Calculated properties

DFT (r2SCAN) gives hexagonal Zr₃Ni₂Cu₄ (P6̄2m) an electronic DOS at the Fermi energy of 0.57 per eV per atom. DFT (r2SCAN) gives orthorhombic Pt₂CuB (Cmcm) an electronic DOS at the Fermi energy of 0.25 per eV per atom. DFT (r2SCAN) gives HfTa2P (Cmcm) an electronic DOS at the Fermi energy of 0.39 per eV per atom. DFT (r2SCAN) gives monoclinic Mg₅ScS₆ (C2/m) an electronic DOS at the Fermi energy of 0.097 per eV per atom.